Simulation summary

[LDA against the same mixture relaxed again] rhombohedral PtAg₆ in #166, compare: mixture: LDA decomposition energy (compound minus competing-phase mixture) = 60 meV per atom
[r²SCAN] orthorhombic Er₄Ni₃Si in #25, (001) surface plane (remark: on the first side of (001), N next to Er, H to Er and Ni): r2SCAN activation energy for dissociation of adsorbed NH₃ = 0.61 eV, EFS(NH₃ dissociation, adjacent fragments, r²SCAN) = -1.95 eV, TS energy for NH₃ bond scission calculated with the r2SCAN meta-GGA = -0.238 eV
[HSE06] orthorhombic Ba₂La₂O₅ in #64: E_form = -3.05 eV/atom
[r²SCAN] B2 nickel monoaluminide, (110) surface plane (remark: on (110), nearest to Ni): r²SCAN barrier height Eb for dissociative chemisorption of gaseous H₂ = 0.221 eV
[r2SCAN+rVV10] cubic CaMg₃O₄ in #221: crystallographic density Dx = 3.47 g/cm3, energy relative to the most stable decomposition products = 155 meV per atom, E_coh per atom = 5.32 eV/atom
[r2SCAN+rVV10] tetragonal BiGa₂S₄ in #126: mh* along the lightest direction = 1.83 m_e, effective hole mass mh* along the direction of largest mass = 4.22 m_e, energy separation between the VBM and the opposite-spin valence band edge = 0.00 eV, vertical energy spacing from the valence band edge to the next band below = 0.00 eV
[r²SCAN] hexagonal MnPd₅ in #189: bulk modulus B = 168 GPa
[HSE06, as a correction to r2SCAN] Ho3TaO7 in C2221, (011) surface (remark: 4f levels left out): depth of the HSE06 conduction band minimum below the vacuum level = 2.18 eV, ionization energy (HSE06) = 7.29 eV